Q: What does r2SCAN+rVV10//rev-vdW-DF2 give for the reaction N2H4* → NH2NH* + H* on Mo(321) precovered with 3.0 (CH3)3CN per nm² (1.67 nm² cell) (remark: the same calculation in rev-vdW-DF2 missed its lab check on clean surfaces' barriers; the layer rearranges into a lower form than its reference; the layer has a lower arrangement that the search missed; the search may have missed a lower arrangement of the layer)?
A: The activation energy of the reverse reaction from the separately adsorbed products is 1.79 eV.

Q: What does r2SCAN+rVV10//rev-vdW-DF2 give for the reaction HCl* → Cl* + H* on Si-terminated tetragonal WSi2(112) precovered with 7.2 N per nm² (1.24 nm² cell) (remark: the same calculation in rev-vdW-DF2 missed its lab check on clean surfaces' barriers; the surface itself rearranges; the saddle has no imaginary mode on a rigid slab)?
A: The activation energy of the reverse reaction from the separately adsorbed products is 2.18 eV.

Q: What does r2SCAN+rVV10//rev-vdW-DF2 give for dissociation of adsorbed HCl into Cl* and H* on Ru(0001) at a Cl precoverage of 6.9 nm⁻² (1.02 nm² of surface per periodic cell) (remark: the same calculation in rev-vdW-DF2 missed its lab check on clean surfaces' barriers; the saddle is mainly another motion than the bond's breaking)?
A: The activation energy of the reverse reaction from the separately adsorbed products is 1.08 eV.

Task: estimate the rev-vdW-DF2 result for the reaction CH2CHCH2* → CH2CHCH* + H* on Si-terminated MnP-type RhSi(011) (axes b < a < c) precovered with 10.1 Si per nm² (1.58 nm² cell) (remark: this method missed its lab check on clean surfaces' barriers; the surface itself rearranges; the search may have missed a lower arrangement of the layer).
Answer: activation energy of the reverse reaction from the separately adsorbed products 2.15 eV and ΔE_TS relative to the clean surface (gas-phase reference for both) 0.59 eV